crystal & space group & functional & result \\
\hline
SrAc$_{2}$Bi$_{9}$ & P4/mmm & r2SCAN+rVV10 & average volume per atom 32.2 Å³/atom \\
Zr$_{5}$Ti$_{7}$O$_{24}$ & Pc & the study of doping limits (r2SCAN, against HSE06's band edges) & lowest Fermi level attainable by p-type doping, referenced to the VBM 1.73 eV \\